Calculated properties

## amorphous In-Ga-Zn-O (In:Ga:Zn = 1:1:4), metal with the most spin at an O vacancy holding one H (charge 0; with one electron trapped on metals)
DFT-r2SCAN results
remark: not checked against measurements; a learned potential made the glass; this method's Ga and In couplings were 30 to 70% too small in two measured radicals; the isotropic part lacks core polarization; such forms are almost never the stable ones; some sites may ionize in a larger cell; some sites have a separate and much higher structure than the next lower charge's
highest isotropic hyperfine coupling of gallium-69 over 5 sites where that is Ga: 2702 MHz
site-to-site 1σ variation in the isotropic hyperfine coupling of ⁶⁹Ga over the 5 sites where that is Ga: 579 MHz

## non-crystalline Ga2O3, Ga atom (neighbours O at 1.89, 1.92, 2.09 and 2.09 Å; nearest metal Ga at 3.05 Å; 1.76 Å from the defect) with the most spin in its sphere at an O vacancy with one H 2.5 Å away (charge 0; as H on metal; the missing O was bonded to 3 Ga; the metals nearest to the vacant site are Ga at 1.8 Å, Ga at 1.8 Å, Ga at 2.5 Å, Ga at 3.1 Å and Ga at 3.4 Å)
LAK on r2SCAN geometries results
remark: not checked against measurements; a learned potential made the glass; the isotropic part lacks core polarization; this form is never the stable one in HSE06
⁶⁹Ga isotropic hyperfine coupling constant: 2729 MHz
⁶⁹Ga hyperfine tensor principal component with the smallest absolute value: 2663 MHz
intermediate-magnitude principal value of the ⁶⁹Ga hyperfine tensor: 2668 MHz
⁶⁹Ga HFC tensor principal value of greatest magnitude: 2855 MHz

## amorphous In-Ga-Zn oxide (In:Ga:Zn = 2:1:1), Ga atom (neighbours O at 1.84, 1.92, 1.92 and 2.13 Å; H at 1.70 Å; nearest metal Zn at 3.08 Å; 1.69 Å from the defect) at an O vacancy holding one H (charge 0; as H on metal; the missing O was bonded to 1 In, 1 Ga and 1 Zn; nearest metals Ga at 1.7 Å, Zn at 1.9 Å, In at 2.5 Å, In at 3.7 Å and In at 3.9 Å)
HSE06 on r2SCAN geometries results
remark: not checked against measurements; a learned potential made the glass; it may ionize in a larger cell; this method's Ga and In couplings were 30 to 70% too small in two measured radicals; the isotropic part lacks core polarization; this form is never the stable one in HSE06
⁶⁹Ga isotropic hyperfine coupling constant: 286 MHz
⁶⁹Ga hyperfine tensor principal component with the smallest absolute value: 272 MHz
intermediate-magnitude principal value of the ⁶⁹Ga hyperfine tensor: 273 MHz
⁶⁹Ga HFC tensor principal value of greatest magnitude: 312 MHz

## amorphous In-Ga-Zn-O (In:Ga:Zn = 1:2:1), Ga atom (neighbours O at 1.84, 1.89, 1.94, 2.04 and 2.04 Å; nearest metal Zn at 2.83 Å; 4.02 Å from the defect) at an O vacancy with one H 2.0 Å away (charge 0; as H on metal; the missing O was bonded to 2 Ga and 1 Zn; the metals nearest to the vacant site are Ga at 1.6 Å, Zn at 2.1 Å, Ga at 2.3 Å, Ga at 3.1 Å and Zn at 3.1 Å)
DFT-r2SCAN results
remark: not checked against measurements; a learned potential made the glass; this method's Ga and In couplings were 30 to 70% too small in two measured radicals; the isotropic part lacks core polarization; this form is never the stable one in HSE06
⁶⁹Ga isotropic hyperfine coupling constant: 27.1 MHz
⁶⁹Ga hyperfine tensor principal component with the smallest absolute value: 24.9 MHz
intermediate-magnitude principal value of the ⁶⁹Ga hyperfine tensor: 25.5 MHz
⁶⁹Ga HFC tensor principal value of greatest magnitude: 31.0 MHz

## In-Ga-O in the amorphous phase (In:Ga at. ratio 1:1), Ga atom (neighbours O at 1.85, 1.85, 1.93 and 1.96 Å; nearest metal In at 3.05 Å; 1.97 Å from the defect) at an O vacancy with one H 3.2 Å away (charge 0; as H on metal; the missing O was bonded to 1 In and 2 Ga; the metals nearest to the vacant site are In at 1.6 Å, Ga at 2.0 Å, Ga at 2.7 Å, Ga at 3.5 Å and In at 3.7 Å)
HSE06 on r2SCAN geometries results
remark: not checked against measurements; a learned potential made the glass; this method's Ga and In couplings were 30 to 70% too small in two measured radicals; the isotropic part lacks core polarization; this form is never the stable one in HSE06
⁶⁹Ga isotropic hyperfine coupling constant: 109 MHz
⁶⁹Ga hyperfine tensor principal component with the smallest absolute value: 90.0 MHz
intermediate-magnitude principal value of the ⁶⁹Ga hyperfine tensor: 93.0 MHz
⁶⁹Ga HFC tensor principal value of greatest magnitude: 144 MHz

## amorphous In-Ga-Zn-O (In:Ga:Zn = 3:2:1), Ga atom (neighbours O at 1.90, 1.94, 1.96 and 1.97 Å; nearest metal In at 2.94 Å; 1.96 Å from the defect) at an O vacancy with one H 2.8 Å away (charge 0; as H on metal; the missing O was bonded to 1 In, 1 Ga and 2 Zn; the metals nearest to the vacant site are Ga at 2.0 Å, In at 2.0 Å, Zn at 2.2 Å, Zn at 2.5 Å and In at 3.6 Å)
HSE06 on r2SCAN geometries results
remark: not checked against measurements; a learned potential made the glass; it may ionize in a larger cell; this method's Ga and In couplings were 30 to 70% too small in two measured radicals; the isotropic part lacks core polarization; this form is never the stable one in HSE06
⁶⁹Ga isotropic hyperfine coupling constant: 758 MHz
⁶⁹Ga hyperfine tensor principal component with the smallest absolute value: 727 MHz
intermediate-magnitude principal value of the ⁶⁹Ga hyperfine tensor: 729 MHz
⁶⁹Ga HFC tensor principal value of greatest magnitude: 818 MHz

## amorphous In-Ga-Zn-O (In:Ga:Zn = 1:4:1), Ga atom (neighbours O at 1.84, 1.86 and 1.86 Å; nearest metal Ga at 2.66 Å; 1.75 Å from the defect) with the most spin in its sphere at an O vacancy with one H 3.0 Å away (charge 0; as a hydroxyl; the missing O was bonded to 1 In and 2 Ga; the metals nearest to the vacant site are Ga at 1.4 Å, In at 1.7 Å, Ga at 1.7 Å, Ga at 3.3 Å and Ga at 3.4 Å)
HSE06 on r2SCAN geometries results
remark: not checked against measurements; a learned potential made the glass; it may ionize in a larger cell; this method's Ga and In couplings were 30 to 70% too small in two measured radicals; the isotropic part lacks core polarization
⁶⁹Ga isotropic hyperfine coupling constant: 1900 MHz
⁶⁹Ga hyperfine tensor principal component with the smallest absolute value: 1850 MHz
intermediate-magnitude principal value of the ⁶⁹Ga hyperfine tensor: 1851 MHz
⁶⁹Ga HFC tensor principal value of greatest magnitude: 1998 MHz